DFT results

We ran r2SCAN meta-GGA on an O atom (bonded to 2 In and 1 Ga; 3.22 Å from the defect) at interstitial H (charge +1; as a hydroxyl; nearest metals In at 2.4 Å, In at 2.6 Å, In at 2.6 Å, In at 2.8 Å and In at 2.9 Å) in amorphous In-Ga mixed oxide with a molar In-to-Ga ratio of 3:1 (remark: such values missed their lab check; a learned potential made the glass) and found that its quadrupole coupling C_Q of ¹⁷O is 4.90 MHz and its field-gradient asymmetry η is 0.70. We ran HSE06 hybrid DFT on Ga on In's site next to a vacancy of In in bixbyite In2O3 (Ia-3) (on the In site with 6 O neighbours at a mean 2.19 Å and the In site with 6 O neighbours at a mean 2.19 Å, net spin 2 μB at charge +1 and 1 μB at charge 0) (remark: the same atoms are lower as another defect; the carrier changes its orbital on the way; the host also self-traps holes; from an extrapolated curve; such barriers missed their lab check, and real ones can be far lower) and found that its classical capture barrier from the configuration-coordinate curves (hole capture at charge 0) is 0.00 eV.